## SrNiS2O (space group Cmcm)
PET-MAD-S 1.6 (machine-learned potential) results
highest zone-centre vibration of the computed cell: 583.9 cm⁻¹

## Ca4FePtO8 (space group Cmmm)
CHGNet 0.3.0 (machine-learned potential) results
highest zone-centre vibration of the computed cell: 659.7 cm⁻¹

## ordered Na0.5Li0.5H3Si2O6 (space group Cc)
DFT-r2SCAN results
highest zone-centre vibration of the computed cell: 3656 cm⁻¹
energy of mixing from NaH3Si2O6 and LiH3Si2O6 in the Fdd2 structure: 0.157 meV/atom

## Ga2AlAs2P (space group F222)
SevenNet-0 (machine-learned potential) results
highest zone-centre vibration of the computed cell: 255.7 cm⁻¹

## Ru6GaGe (space group P-6m2)
DFT-HSE06 results
highest zone-centre vibration of the computed cell: 266.5 cm⁻¹

## Sc4Ni8Pt8Zn3Au (space group Fmm2)
PET-OMat-S (machine-learned potential) results
highest zone-centre vibration of the computed cell: 338.6 cm⁻¹
energy of mixing from ScNi2Pt2Au and ScNi2Pt2Zn in the Imm2 structure: -7.139 meV/atom

## ordered Ca2Si0.5Ge0.5O4 (space group Cmmm)
SevenNet-l3i5 (machine-learned potential) results
highest zone-centre vibration of the computed cell: 791.0 cm⁻¹
energy of mixing from Ca2SiO4 and Ca2GeO4 in the I4/mmm structure: 1.576 meV/atom

## Y2Ir6B (space group Fm-3m)
DFT-HSE06 results
highest zone-centre vibration of the computed cell: 617.2 cm⁻¹
Poisson's ratio (Hill average): 0.265
longitudinal speed of sound in a polycrystal: 5.138 km/s
transverse speed of sound in a polycrystal: 2.907 km/s
elastic Debye temperature: 389.2 K

## Ti2TaMoPt4Al8 (space group Fmm2)
MACE-MPA-0 (machine-learned potential) results
highest zone-centre vibration of the computed cell: 317.2 cm⁻¹

## Sc3FeAg2 (space group Cmmm)
SevenNet-0 (machine-learned potential) results
highest zone-centre vibration of the computed cell: 229.9 cm⁻¹

## Mg3Hf2ZrNi3 (space group Amm2)
SevenNet-0 (machine-learned potential) results
highest zone-centre vibration of the computed cell: 277.7 cm⁻¹
energy of mixing from MgZrNi and MgHfNi in the P-62m structure: -0.919 meV/atom

## TiNb2WCo2 (space group I4mm)
SevenNet-0 (machine-learned potential) results
highest zone-centre vibration of the computed cell: 197.4 cm⁻¹

## LuAlH4F2 (space group I4/mmm)
SevenNet-0 (machine-learned potential) results
highest zone-centre vibration of the computed cell: 2125 cm⁻¹

## Cd2Zn4S2Te3Se (space group C2)
Stillinger-Weber (force field) results
remark: doubtful: it relaxed to a cell whose proportions differ from the given one's by over 8%
highest zone-centre vibration of the computed cell: 397.9 cm⁻¹

## BaCaRuAlO6 (space group F-43m)
MACE-MPA-0 (machine-learned potential) results
remark: not the ground state
highest zone-centre vibration of the computed cell: 727.5 cm⁻¹

## Cs2CuMnI3Cl3 (space group Fmm2)
DFT-PBEsol results
highest zone-centre vibration of the computed cell: 337.9 cm⁻¹
largest spin moment on one atom: 3.901 μB

## Cs4F3Br (space group Pmmm)
DFT-PBEsol results
highest zone-centre vibration of the computed cell: 190.5 cm⁻¹

## Sb2WO6 (space group C2/m)
PET-OMAD-S (machine-learned potential) results
highest zone-centre vibration of the computed cell: 916.0 cm⁻¹

## Hf6Ga2N (space group P-3m1)
DFT-PBEsol results
highest zone-centre vibration of the computed cell: 521.8 cm⁻¹

## Lu4Te3O4 (space group C2/m)
MACE-MPA-0 (machine-learned potential) results
highest zone-centre vibration of the computed cell: 439.8 cm⁻¹

## CaCd3O2S2 (space group Pmm2)
DFT-PBEsol results
highest zone-centre vibration of the computed cell: 452.2 cm⁻¹
hole mass (harmonic mean over directions): 0.686 m_e

## BeHg3Te2S2 (space group Cmm2)
SevenNet-0 (machine-learned potential) results
highest zone-centre vibration of the computed cell: 451.6 cm⁻¹

## ZnVO3 (space group Cmcm)
CHGNet 0.3.0 (machine-learned potential) results
highest zone-centre vibration of the computed cell: 857.7 cm⁻¹

## CoRh3As4S4 (space group R3)
DFT-PBEsol results
highest zone-centre vibration of the computed cell: 391.8 cm⁻¹
median energy of the optical transitions: 2.985 eV
energy of mixing from RhAsS and CoAsS in the P213 structure: 11.31 meV/atom

## wolframite indium tantalate
DFT-PBEsol results
highest zone-centre vibration of the computed cell: 803.9 cm⁻¹

## TiNb5Co4Ni2 (space group Imm2)
PET-OMat-S (machine-learned potential) results
highest zone-centre vibration of the computed cell: 292.6 cm⁻¹

## InSbNb2O8 (space group C2)
MACE-MPA-0 (machine-learned potential) results
highest zone-centre vibration of the computed cell: 700.1 cm⁻¹

## Ta3V2S8 (space group C2/m)
PET-OMat-S (machine-learned potential) results
highest zone-centre vibration of the computed cell: 408.9 cm⁻¹

## ordered Na0.25Li0.75S (space group C222)
optB88-vdW results
highest zone-centre vibration of the computed cell: 492.6 cm⁻¹

## FrAgSnCl4F2 (space group C2)
PET-MAD-S 1.6+D3(BJ) (machine-learned potential) results
highest zone-centre vibration of the computed cell: 524.1 cm⁻¹

## TiW2Al9 (space group Fmmm)
PET-OMAD-S (machine-learned potential) results
highest zone-centre vibration of the computed cell: 397.6 cm⁻¹
energy of mixing from TiAl3 and WAl3 in the I4/mmm structure: -19.72 meV/atom

## YBiNb2O8 (space group I-4)
SevenNet-0 (machine-learned potential) results
highest zone-centre vibration of the computed cell: 748.7 cm⁻¹
energy of mixing from BiNbO4 and YNbO4 in the I41/a structure: 2.163 meV/atom